Computed values

| Crystal | Symmetry | Theory | Result |
|---|---|---|---|
| rock-salt YbS | - | HSE06 | calculated direct gap Eg^dir 0.87 eV |
| LaTiO₂N | Ima2, No. 46 | HSE06 | net magnetization 0.00 μB per atom |